At the LDA level, a 2D sheet of monoclinic BiInSb2Te6 (space group Cm) (N = 2 layers) (remark: doubtful) shows an electron affinity of 5.00 eV.

According to HSEsol, the (11-20) facet of rhombohedral MgZnTe2 (space group R3m) (6.6 Å thin film) has a computed band gap of 2.54 eV.

At the PET-OMat-S (machine-learned potential) level, the (001) facet of orthorhombic CaBi2 (space group Cmcm) (6.8 Å thin film) shows a surface energy of 0.53 J/m2.

At the r2SCAN level, a 2D sheet of rhombohedral BiSbSeTe2 (space group R3m) (N = 2 layers) shows a mean electron effective mass of 0.10 m_e.